First-principles data

unsupported 4-cation-layer HfO2 (011) slab cleaved from the monoclinic P21/c phase, without adsorbed species / r2SCAN+rVV10 (remark: this method missed its lab check) / percent change in the distance between cation planes 1 and 2 with respect to the bulk (counting inward from each surface and averaging the two) -21.9 % / percent change in the distance between cation planes 2 and 3 with respect to the bulk (counting inward from each surface and averaging the two) 12.6 %
Pca2_1 Hf0.5Zr0.5O2 (101) slab in vacuum (8 cation layers), polar direction c, Hf/Zr/Hf/Zr plane sequence, each surface loses 2 O per 37 Å² cell and gains 2 F per O lost / r2SCAN+rVV10 (remark: not checked against measurements; it may have no barrier to the lower form; only metastable) / interlayer relaxation between cation layers 1 and 2 relative to the bulk (numbered from the positive polar surface) -17.3 % / interlayer relaxation between cation layers 2 and 3 relative to the bulk (numbered from the positive polar surface) 12.9 % / interlayer relaxation between cation layers 3 and 4 relative to the bulk (numbered from the positive polar surface) -3.7 % / interlayer relaxation between cation layers 4 and 5 relative to the bulk (numbered from the positive polar surface) 2.6 % / interlayer relaxation between cation layers 5 and 6 relative to the bulk (numbered from the positive polar surface) -0.6 % / interlayer relaxation between cation layers 6 and 7 relative to the bulk (numbered from the positive polar surface) 3.3 %